crystal, symmetry, functional, remark, result, lab value
kesterite Ag2ZnGeS4, -, ensemble Monte Carlo (on r²SCAN's valleys corrected by HSE06), -, "mean electron velocity over the first 50 nm of travel (E = 20 kV/cm) 0.77 10⁷ cm/s; v_drift (electrons, F = 20 kV/cm) 0.949 10⁷ cm/s", -
chalcopyrite cadmium silicon arsenide, -, r²SCAN, without LO-TO splitting, highest optical phonon frequency at Γ 386 cm-1, -
Ag2Al2TeSe3, C2, "HSE06, with r²SCAN's spin-orbit correction", -, calculated absorber energy bandgap (E_g) in the photodiode 2.10 eV, -
potassium niobium oxide, "Amm2, no. 38", r²SCAN, -, theoretical density 4.59 g/cm^3; decomposition energy ΔE_d (compound minus competing phases) -65 meV atom⁻¹; atomisation energy per atom 5.94 eV atom⁻¹, density = 4.62 g/cm³ (distorted perovskite)
double perovskite Ba2InSbO6, -, "derived from AMSET without the carriers' screening of phonons (r²SCAN's bands fitted to HSE06's, with spin-orbit coupling), and from the phonons' Boltzmann equation (r²SCAN)", -, "ZT_max (p-type, T = 600 K, κ_ph scaled from 300 K) 0.111", -
intermetallic Zr6CuBi2, "P-62m, no. 189", "r²SCAN, from the optical spectrum", -, intraband plasma frequency 2.78 eV, -
calcium gold silicide (Ca2Au6Si3), "R-3c, no. 167", r²SCAN, -, total magnetic moment per atom 0.0 Bohr magnetons per atom, -
yttrium cobalt silicide (Y2CoSi2), "C2/m, no. 12", r²SCAN, -, heat of formation -0.8 eV atom⁻¹, -